Calculated properties

r²SCAN run on Ca3Zn3In8 (Immm) finished: colour CIELAB (L*) = 87, colour CIELAB (a*) = -1, colour CIELAB (b*) = -1, colour CIELAB (C*) = 2
r²SCAN run on Ga3Ca4 (R-3m, rhombohedral) finished: unscreened plasma energy of free electrons = 2.81 eV, least unscreened plasma energy over polarisations = 2.51 eV, lowest plasmon = 10.94 eV, plasmonic quality −ε1/ε2 at 633 nm = 0.52, sunlight absorbed by an opaque piece = 38 %, daylight through a 10 nm film = 33 %
r²SCAN run on Co2HfSiB (I4mm, tetragonal) finished: resistivity times mean free path along worst axis = 15.5 ×10⁻¹⁶ Ω m²
r²SCAN run on Ta7Nb2Pd (P-1) finished: elastic constant (C24) = 0.4 GPa, elastic constant (C25) = -0.5 GPa, elastic constant (C26) = -2.4 GPa, elastic constant (C34) = -1.0 GPa, elastic constant (C35) = -1.6 GPa, elastic constant (C36) = 4.6 GPa
r²SCAN run on ZnPt2Y2 (Immm, orthorhombic) finished: plasma frequency = 4.24 eV, rms Fermi velocity = 5.16 ×10⁵ m/s, resistivity times mean free path = 15.2 ×10⁻¹⁶ Ω m², lowest plasma frequency = 2.62 eV, highest plasma frequency = 5.83 eV, resistivity times mean free path along best axis = 8.95 ×10⁻¹⁶ Ω m²
r2SCAN+U run on Sr2LaCu3O6 (P4/mmm) finished: magnetic moment = 0.00 μB/atom
r²SCAN run on In2PtPdLa (P4/nmm, tetragonal) finished: resistivity times mean free path along worst axis = 33.7 ×10⁻¹⁶ Ω m²
r²SCAN run on Ag4PuF10 (I4/m) finished: magnetic moment = 0.13 μB/atom
r²SCAN run on FeAcN3 (C2/m, monoclinic) finished: largest spin moment within a sphere = 1.75 μB
r²SCAN run on SnLa2O5 (Pbam, orthorhombic) finished: energy above hull = 80 meV/atom, cohesive energy = 6.17 eV/atom, density = 7.26 g/cm³, formation energy with spin-orbit coupling = -3.003 eV/atom
r2SCAN+rVV10 run on C10H14FN5O5 (P2_1, monoclinic) finished: electron effective mass = 15.00 m_e
r²SCAN run on Ti6AlBi (Amm2) finished: electrons per atom (filled shells, Bi 6p) = 3.8, band centre from the Fermi level (filled shells, Bi 6p) = -3.97 eV